Simulation summary

[WC] MgGaAlS3Se (Cm) (remark: doubtful: it includes the strain energy of another functional's geometry): energy relative to the P1 order = 15.91 meV/atom
[HSE06] Ba2SiGeTe6 (P-1), P-1 ordered phase, 0% dissimilar pairs (remark: doubtful: it includes the strain energy of another functional's geometry): energy relative to the P1 order = -0.660 meV/atom
[LDA] zinc indium gallium germanide (Zn2In2GaGe) (P-1), P-1 ordered phase, 33% dissimilar pairs (remark: doubtful: it includes the strain energy of another functional's geometry): energy relative to the P1 order = 1.236 meV/atom
[HSE06] SrAg2GeS3Se (P2_1): energy relative to the P1 order = -0.944 meV/atom